First-principles data

We ran r²SCAN+rVV10 shifted to the HSE06 gap on RbGaI2 (R-3m) and found that its refractive index n (λ → ∞) is 2.08, its ε$_{∞}$ is 4.32, its 589 nm refractive index is 2.18, its zero-frequency electronic birefringence Δn(0) is 0.047, its birefringence at a wavelength of 589 nm is 0.060 and its Abbe number V$_{d}$ is 14.